Calculated properties

Sn3S2Se4 (C2/m)
functional: LDA
remark: doubtful
conduction-band effective mass: 0.26 m_0

RhCu5 (P4/mmm), (110) surface plane, 7.3 Å film
functional: PBEsol
remark: doubtful
DOS near E_F (about ±0.2 eV): 0.841 states/eV per atom

CaSi2O5 (P-1), Sb substituting for Si (site 5 of 5), 1 in 8
functional: HSE06
calculated max. energy gap near E_F: 2.562 eV
calculated ε(lowest unoccupied) − ε(highest occupied): 1.852 eV
total spin moment per cell: 1 μB
maximum atom-resolved spin moment: 0.231 μB

Y2PtTe (R3m), (11-20) surface plane, 12.4 Å film
functional: MVS
DOS near E_F (about ±0.2 eV): 0.313 states/eV per atom

GaAl3N2As2 (P3m1), neutral vacancy on the arsenic sublattice (VAs) (next to 4 Al), 32-atom cell
functional: HSE06
DOS near E_F (about ±0.4 eV): 0.080 states/eV per atom

HfTi3V2Ta4C10 (Pm)
functional: r2SCAN
V/N: 10.5 Å³ per atom

Ir2Pt (P-3m1), (0001) surface plane, 6.7 Å film
functional: HISS
DOS near E_F (about ±0.2 eV): 0.949 states/eV per atom

wurtz-stannite MgCu2SiSe4
functional: PBEsol
calculated max. energy gap near E_F: 0.863 eV
calculated ε(lowest unoccupied) − ε(highest occupied): 0.863 eV

Co3Pd (I4/mmm)
functional: PBEsol
bulk modulus B_0: 224 GPa

Hf5Ru6Sn (Immm)
functional: r2SCAN
heat of formation: -0.80 eV/atom

Hf2PtS6 (P-3m1)
functional: HSE06+D3(BJ)
calculated max. energy gap near E_F: 1.436 eV
calculated ε(lowest unoccupied) − ε(highest occupied): 1.436 eV

TaWSe3Te (P3m1), neutral Se-on-Ta antisite (next to 6 Se), 36-atom cell, from the pure elements
functional: rVV10
remark: doubtful: the cell may not be fully relaxed
defect formation enthalpy ΔH_f: 3.18 eV